DFT results

Task: estimate the ωB97M-V//r2SCAN+rVV10 result for OH adsorbed on α-cristobalite SiO2(101) with 2.4 OSiMe3 and 2.4 OH per nm² (coverage 0.61 per nm², intact) (remark: not checked against measurements; one of several forms of this termination; at best metastable, as a reacted form is lower in r2SCAN+rVV10).
Answer: E<sub>ads</sub> (negative for stable adsorption) -0.60 eV

Task: estimate the RPBE-D3//r2SCAN+rVV10 result for CF<sub>2</sub> adsorbed on silicon (100)-(2×1) terminated with one Cl per dimer atom (coverage 0.85 per nm², intact) (remark: not checked against measurements; at best metastable, as a reacted form is lower in r2SCAN+rVV10).
Answer: E<sub>ads</sub> (negative for stable adsorption) -0.08 eV

Q: What does RPBE-D3//r2SCAN+rVV10 give for Cl2 adsorbed on fluorinated α-Al2O3(0001), with 15.3 bridging F per nm² (coverage 0.73 per nm², intact) (remark: not checked against measurements)?
A: The E<sub>ads</sub> (negative for stable adsorption) is -0.18 eV.

Task: estimate the ωB97M-V//r2SCAN+rVV10 result for pyridine adsorbed on hydroxylated monoclinic HfO2(-111), with 2.3 terminal OH, 2.3 bridging OH and 2.3 H2O per nm² (coverage 0.76 per nm², intact) (remark: not checked against measurements).
Answer: E<sub>ads</sub> (negative for stable adsorption) -1.28 eV